{"formula": "Al₂Li₂GeTe₆", "sg": "C2", "xc": "a fit to the RPA's screening (on r²SCAN's bands)", "inverse screening length [Å⁻¹]": 1.11}
{"formula": "Hf₁₅PdO₃₂", "sg": "C2", "xc": "r2SCAN meta-GGA", "D_calc [g/cm³]": 9.39, "energy above the convex hull of competing phases [meV per atom]": 39, "cohesive energy (E_coh) [eV per atom]": 7.52}
{"formula": "CoZr₃", "sg": "Pnma", "case": "interstitial nitrogen (Nᵢ)", "xc": "r2SCAN meta-GGA", "remark": "in a cell of 16 atoms", "binding energy of a single interstitial N atom [eV]": 4.13, "relaxation volume of one N interstitial [Å^3]": 2.0}
{"formula": "Pb2Os2O7", "sg": "Fd-3m", "xc": "r2SCAN meta-GGA", "D_calc [g/cm³]": 10.51, "cohesive energy (E_coh) [eV per atom]": 4.94}
{"formula": "Ac3Au3Sb4", "sg": "I-43d", "xc": "r2SCAN meta-GGA", "D_calc [g/cm³]": 10.23, "energy above the convex hull of competing phases [meV per atom]": -90, "cohesive energy (E_coh) [eV per atom]": 4.18}
{"formula": "Nb₅S₈", "sg": "C2/m", "xc": "r²SCAN+rVV10", "compression modulus [GPa]": 62}
{"formula": "Se₈S", "sg": "C2", "xc": "r²SCAN+rVV10", "D_calc [g/cm³]": 4.60, "energy above the convex hull of competing phases [meV per atom]": 7, "cohesive energy (E_coh) [eV per atom]": 2.74}
{"formula": "Ru₃Nb₂Ge₂", "sg": "R3m", "xc": "r2SCAN meta-GGA", "compression modulus [GPa]": 224}